Calculated properties

Q: What does r2SCAN on HSE06 geometries give for Zn on Ga's site next to Zn on Ga's site in InGaZnO4 [P2/m] (Ga and Zn ordered in rows, charge 0, spin 1, about C2h symmetry, nucleus: Zn with 4 O at 1.93 to 2.01 Å, part of the defect, 2.01 Å from the atom with the most spin, mean of 2 alike) (remark: the isotropic part lacks core polarization)?
A: The ⁶⁷Zn isotropic hyperfine interaction A_iso is -20.9 MHz and the axial hyperfine parameter b(⁶⁷Zn) (where A∥ = a + 2b) is 3.44 MHz.

Task: estimate the PBEsol on HSE06 geometries result for Ag on Zn's site in wurtzite ZnO [P63mc] (charge +1, spin 1, about Cs symmetry, nucleus: Zn with 4 O at 1.95 to 1.99 Å, 3.17 Å from the atom with the most spin, mean of 2 alike) (remark: the isotropic part lacks core polarization).
Answer: ⁶⁷Zn isotropic hyperfine interaction A_iso -3.36 MHz and axial hyperfine parameter b(⁶⁷Zn) (where A∥ = a + 2b) -0.80 MHz